Computed values

When TaCrB3 (space group Cmcm) is calculated with DFT-PBEsol, the density is 10.07 g/cm³ and the states at Fermi level is 0.45 per eV per atom.
We ran DFT (r2SCAN) on MgAgAu (space group P63/mmc) and found that its density is 10.35 g/cm³, its energy above competing phases is 38 meV/atom, its cohesive energy is 3.04 eV/atom and its states at Fermi level is 0.29 per eV per atom.
We ran DFT-PBE on Hf2TiO6 (space group P21/c) and found that its density is 7.76 g/cm³, its energy above competing phases is 44 meV/atom and its cohesive energy is 7.38 eV/atom.
When CrWCl6 (space group Cm) is calculated with DFT (r2SCAN), the density is 3.98 g/cm³, the energy above competing phases is 25 meV/atom and the cohesive energy is 3.65 eV/atom.